At the r²SCAN+rVV10 level, Tl2HgSnTe4 in I-42m (temperature: 300) shows a largest eigenvalue of κ_lat (r2SCAN, phonon BTE, T = 300 K) of 0.43 W/(m K), a lattice contribution to the thermal conductivity at 300 K (directional average, single isotope per element, r2SCAN + BTE) of 0.30 W/(m K), a 4ph scattering rate Γ_4ph normalised by the total rate for heat-carrying modes at 300 K (BTE with r2SCAN force constants) of 28.9 %, a r2SCAN BTE mean free path Λ50 at 50% thermal conductivity accumulation at 300 K of 9.6 nm, a κL along a at 300 K (BTE, r2SCAN) of 0.24 W/(m K) and a κ_lat,b (300 K, BTE, r2SCAN) of 0.24 W/(m K).
At the DFT-r2SCAN level, Al4BiSb3 in R3m shows a cell volume per atom of 30.1 Å³ per atom.
At the DFT-HSE06 level, Mn2HF3 in P2/m shows a position of the strongest Raman peak (HSE06) of 1267 cm-1, a HSE06-calculated scattering efficiency S of the strongest Raman band above 50 cm⁻¹ of 29.2 10⁻⁹ per cm and steradian, a HSE06 Raman efficiency summed over all non-longitudinal modes above 50 cm⁻¹ of 79.2 10⁻⁹ per cm and steradian, a fraction of the total integrated Raman intensity in the strongest peak (HSE06) of 37 % and a HSE06 maximum zone-center phonon frequency without the non-analytical term correction of 1267 cm-1.
At the DFT-r2SCAN level, BaSr4MgSiTe4 in P4/nmm shows a modulus of elasticity in shear of 21 GPa and a Young's modulus E of 53 GPa.
According to DFT-r2SCAN, Lu3Sc4MgIr8 in P4/mmm has a ρph(300 K) along the best-conducting direction (r2SCAN) of 2.68 uOhm cm.
According to DFT-r2SCAN, the (100) face of Rb2WO3(TeO3) in P-43m has a surface energy γ of 0.40 J m⁻².
According to DFT-r2SCAN, the (111) face of PrWN3 in Pna2_1 has a surface energy γ of 1.54 J m⁻².
At the r²SCAN's bands fitted to HSE06's (with spin-orbit coupling) level, CuAu3Ga2Al2Te8 in P-4 (temperature: 600, bands: hse06, carriers: holes, doping: 19) shows an Eg used (HSE06+SOC) of 0.83 eV.
At the r²SCAN+U level, langbeinite-type Cs2Mg2W3O12 shows a modulus of elasticity in shear of 30 GPa and a Young's modulus E of 74 GPa.
According to r²SCAN's bands fitted to HSE06's (with spin-orbit coupling), RbCuHfS3 in Cmcm (temperature: 900, bands: hse06, carriers: electrons, doping: 19) has an Eg used (HSE06+SOC) of 1.66 eV.
At the r²SCANh level, Ca2H2Te in P-3m1 shows an E_f of -1.10 eV per atom.
According to r²SCAN's bands fitted to HSE06's (with spin-orbit coupling), CuZnAuSiTe4 in I-4 has an Eg used (HSE06+SOC) of 1.20 eV.